Crystal  System  Functional  Remark  log10 of the net rate per site in s⁻¹ at 250 °C, ignoring competing reactions  log10 of the net rate per site in s⁻¹ at 400 °C, ignoring competing reactions  log10 of the net rate per site in s⁻¹ at 550 °C, ignoring competing reactions
amorphous SiO<sub>2</sub> with 4.1 OH/nm²  reaction O-H* + MoCl5 → O-MoCl4* + HCl at a full inhibitor layer of bis(dimethylamino)dimethylsilane (bound by SiMe2(NMe2)2 + H* → SiC4H12N* + C2H7N; 2.1 per nm²), 1.45 nm² cell, gas at 10 Pa  transition-state theory on r2SCAN+rVV10  not checked against measurements; one patch of a glass that a learned potential made; the slab has a lower form; with estimated vibrations  -2.7  -2.4  -2.1